First-principles data

formula & symmetry & functional & DOS near E$_F$ (about ±0.4 eV) [states/eV per atom] & isotropic shear modulus μ (Hill approximation) [GPa] & Hill-averaged Young's modulus [GPa] & mixing energy relative to CaRhN and MgRhN in the P42/mmc structure [meV atom⁻¹] & isotropic Poisson ratio (VRH) & polycrystalline P-wave velocity [km/s] \\
\hline
Ca3MgRh4N4 & I-42m & DFT (PBEsol) & 0.423 & 53.67 & 139.6 & 0.958 & 0.301 & 5.757 \\